Simulation summary

Task: estimate the DFT (PBE) result for a neutral vacant Ni site in Heusler MnNi2In (calculated in a cell of 32 atoms).
Answer: average nearest-neighbor outward relaxation at the defect site -0.062 Å and maximum host-atom displacement Δr_max 0.133 Å

Task: estimate the PBE+D3 result for a neutral vacant N site (site 1 of 4) in Mg2SnSiN4 in Pc (calculated in a cell of 32 atoms).
Answer: net spin magnetic moment per cell 1 μB and highest spin magnetic moment among all atomic sites 0.361 μB

Task: estimate the r2SCAN meta-GGA result for Hf2TaNbTi4O16 in Imm2.
Answer: highest spin magnetic moment among all atomic sites 0.435 μB

Task: estimate the DFT (PBEsol) result for BaC2N2S2 in C2/c.
Answer: calculated bandgap 3.83 eV

Task: estimate the PBE+D3(BJ) result for a sheet of Sn2GeSe6 in P-31m (2 monolayers).
Answer: mean nearest-neighbour (NN) spacing 2.622 Å, thickness t measured between outermost atomic centres 9.137 Å and avg. interlayer spacing 6.004 Å

Task: estimate the DFT (PBE) result for a neutral vacant O site (next to 2 Zr) in Ba2ZrTiO6 in P4mm (calculated in a cell of 30 atoms).
Answer: average nearest-neighbor outward relaxation at the defect site 0.039 Å and maximum host-atom displacement Δr_max 0.074 Å

Q: What does DFT (PBEsol) give for CaF2-type nickel disilicide(110) surface (9.5 Å thick layer)?
A: The work function is 4.83 eV.
Measurements on NiSi2 (Fm-3m) find a work function of 5.03 eV.

Task: estimate the DFT-LDA result for a sheet of CuSnO2 in P4mm (3 layers).
Answer: average DOS within approximately ±0.2 eV of the Fermi level 0.341 states/eV per atom

Q: What does HSE06@PBE give for In2GaP3(11-20) surface in P3m1 (10.1 Å thick layer)?
A: The ionization energy is 5.65 eV.

Q: What does PET-OMat-S (machine-learned potential) give for a neutral vacant N site (site 8 of 8) in ordered Ge0.5Si2.5N4 in Pm (vs. pure elements, 28 atoms/cell)?
A: The defect formation enthalpy ΔHf is 4.87 eV.

Task: estimate the r2SCAN meta-GGA result for the (110) surface of FeCo2Pt in Pmmm (8.4 Å film).
Answer: work function 5.00 eV

Q: What does DFT (PBE) give for TiPd4Te6Se4 in P3m1 (remark: doubtful: it includes the strain energy of another functional's geometry)?
A: The ΔHf is -0.34 eV per atom.

Q: What does optB88-vdW give for a sheet of α-stannous oxide in P4/nmm (2 monolayers)?
A: The ionization energy is 4.55 eV.
Experimentally, SnO (P4/nmm) has an ionisation energy of 4.65 eV (film, p-type, measured in air, photoelectron spectroscopy in air).

Q: What does r2SCAN meta-GGA give for Co2AsI(11-20) surface in P-6m2 (5.4 Å thick layer) (remark: doubtful: the gap is so narrow that the bands may be crossed or inverted)?
A: The calculated smallest direct gap is 0.046 eV.

Q: What does MACE-MPA-0 (machine-learned potential) give for L10 iron platinum(110) surface (9.5 Å thick layer)?
A: The surface energy per unit area is 2.05 J/m².

Task: estimate the BLYP result for a neutral vacant N site (site 3 of 4) in α-silicon nitride in P31c (supercell of 28 atoms, under nitrogen-rich conditions) (remark: doubtful: it includes the strain energy of another functional's geometry).
Answer: defect formation enthalpy ΔHf 4.90 eV

Q: What does HSE03 give for a vanadium-for-Sn substitution in SnSi2O6 in C2 (1 in every 4 substituted) (remark: doubtful)?
A: The calculated width of the largest electronic gap close to EF is 2.623 eV.

Task: estimate the DFT (PBEsol) result for the (110) surface of Ge3Sn in C2/m (8.0 Å film, hydrogen-capped).
Answer: nucleus-to-nucleus film thickness excluding hydrogen atoms 8.063 Å and minimum pair distance r_min (H atoms omitted) 2.444 Å

Task: estimate the rev-vdW-DF2 result for a sheet of W2S3Se in Pm (1 layer).
Answer: mean nearest-neighbour (NN) spacing 2.434 Å, thickness t measured between outermost atomic centres 3.310 Å, length of lattice vector a 3.201 Å and b-axis length 5.539 Å

Q: What does DFT-LDA give for CdHgZnS3 in P3m1 (remark: doubtful: the gap is so narrow that the bands may be inverted)?
A: The me* is 0.04 m₀.

Task: estimate the DFT (PBEsol) result for a neutral In vacancy in InAs in P3m1 (36-atom cell).
Answer: net spin magnetic moment per cell 0.945 μB and highest spin magnetic moment among all atomic sites 0.052 μB

Q: What does HSE06@PBE give for cotunnite-type lead difluoride(010) surface (7.7 Å thick layer)?
A: The calculated smallest direct gap is 5.713 eV.
In the lab, bulk PbF2 (cubic, Fm-3m) shows a band gap of 5.0 eV.

Q: What does DFT (PBEsol) give for a sheet of NbWS4?
A: The work function is 5.91 eV.

Q: What does optB88-vdW give for a neutral vacant Pt site in IrPt in R-3m (supercell of 32 atoms, under iridium-rich conditions) (remark: doubtful: it includes the strain energy of another functional's geometry)?
A: The defect formation enthalpy ΔHf is 1.00 eV.

Q: What does DFT (PBE) give for a Ge-for-Si substitution (site 1 of 2) in Co4HfZrSi4 in Cmmm (8.33% Ge doping)?
A: The length of lattice vector a is 5.292 Å, the b-axis length is 9.671 Å, the c lattice constant is 5.291 Å, the ⟨d⟩ from the doped site to its 5 NNs is 2.320 Å and the atomic volume change ΔΩ/Ω0 is 0.699 %.

Task: estimate the optB88-vdW result for a sheet of Ti2CO2 in I-4m2 (1L nanosheet).
Answer: E_vac − E_CBM 5.98 eV

Task: estimate the DFT (PBE) result for a (010) film of cadmium orthostannate (thickness ~10 Å, Zn replacing the outermost Cd atoms).
Answer: ionization energy 6.78 eV

Q: What does optB88-vdW give for Cl substituting for S (next to 2 Sn and 1 Ta) in TaSnS2Se2 in Pm (1 in 8)?
A: The average DOS within approximately ±0.4 eV of the Fermi level is 0.309 states/eV per atom.

Q: What does DFT (PBE) give for Li4GeSiS6(010) surface in Cm (11.8 Å thick layer)?
A: The E_vac − E_CBM is 3.57 eV.

Q: What does DFT (PBEsol) give for TiWTe8(100) surface in P422 (6.4 Å thick layer)?
A: The mean nearest-neighbour (NN) spacing is 2.816 Å, the slab thickness d between the centres of the outermost atoms is 4.201 Å and the minimum distance between any two atoms is 2.793 Å.

Task: estimate the DFT (PBEsol) result for AgAl3(010) surface in R-3m (8.7 Å thick layer).
Answer: surface energy per unit area 1.07 J/m²

Q: What does DFT-LDA give for Si2CGe(11-20) surface in P3m1 (8.6 Å thick layer) (remark: doubtful: it includes the strain energy of another functional's geometry)?
A: The surface energy per unit area is 0.47 J/m².